Computed values

compound, symmetry, method, remark, formation energy from the elements [eV atom⁻¹]
C3Hf3Ti2W, "P3m1, No. 156", PBEsol, -, -0.56
Pb4SSeTe2, R3m, r2SCAN, -, -0.58
Ge2N8Si3Sn, "R-3m, No. 166", r2SCAN, -, -0.48
Al3Au2CuY3, "P-62m, No. 189", r2SCAN+rVV10, -, -0.77
AgCu2Ti, "P4mm, No. 99", r2SCAN, -, 0.05
Hg6S2SeTe3, "P1, No. 1", PET-MAD-S 1.6 (machine-learned potential), -, -0.21
COZr2, "R3m, No. 160", HSE06, doubtful: it includes the strain energy of another functional's geometry, -1.87
BaSbO3, R3, r2SCAN, -, -2.08
CN2NbTa2, "Pm, No. 6", LDA, doubtful: it includes the strain energy of another functional's geometry, -1.13
Ti6InGa, P-6m2, LDA, -, -0.27
V2CSe2, R-3m, RPA@r2SCAN, -, -0.70
AgMo6Ni, "Pm-3, No. 200", HSE06, -, 0.35